Formula	Symmetry	System	Functional	Remark	Result
Ge$_2$Si	Pmn2$_1$	-4.5% uniaxial strain along [001]	DFT (LDA)	-	distance from Ge to its farthest first-shell neighbor 2.422 Å; average lateral strain 1.416 %
Hf$_3$Si$_3$N$_8$	P$\bar{6}$	-	PET-OMAD-S+D3(BJ) (machine-learned potential)	without LO-TO splitting	highest-frequency Γ mode without LO–TO splitting 973 cm^-1
Sr$_2$ZrRuO$_6$	C2/m	+1.5% uniaxial strain along [100]	DFT-PBE	-	net spin moment 0.20 Bohr magnetons per atom
ordered In$_{0.75}$Ga$_{0.25}$Te	Cmmm	-	DFT-r2SCAN	-	electronic DOS in a window of about ±0.2 eV centered on the Fermi energy 0.427 states/eV per atom
ordered Si$_{0.1}$Ge$_{0.9}$	Imm2	-	DFT (LDA)	doubtful: the gap is so narrow that the bands may be inverted	average electron effective mass 0.11 m₀
Zr2SSe2Te	P3m1	-	rVV10	-	bulk modulus B$_0$ 35 GPa
ZrSnS$_4$	P2/m	-	PET-MAD-S 1.6+D3(BJ) (machine-learned potential)	-	bulk modulus B$_0$ 35 GPa
ordered Sn$_{0.25}$Ge$_{0.375}$Si$_{0.375}$	Pm	-	DFT-r2SCAN	-	computed band-gap energy 0.00 eV
ordered Mg$_{0.5}$Zn$_{0.5}$O	R$\bar{3}$m	+3% uniaxial strain along [11-20], other dimensions held	DFT-r2SCAN	-	strain energy 8.193 meV atom⁻¹; σ$_{uniaxial}$ (tensile > 0) 8.913 GPa
VCuBr$_2$F	P2/m	-	DFT-PBEsol	-	net spin moment 0.60 Bohr magnetons per atom
Sr$_2$PbTiO$_6$	P4/mmm	-	DFT-PBEsol	-	hole effective mass m$_h$* harmonically averaged over directions 1.206 m₀; G$_{VRH}$ 82.20 GPa; isotropic Young's modulus in the Voigt–Reuss–Hill (VRH) scheme 208.9 GPa; elastic tensor component C$_{11}$ 263.0 GPa; elastic tensor component C$_{12}$ 114.8 GPa
CuSeS	Pca2$_1$	-	MS2	-	electronic DOS in a window of about ±0.4 eV centered on the Fermi energy 0.579 states/eV per atom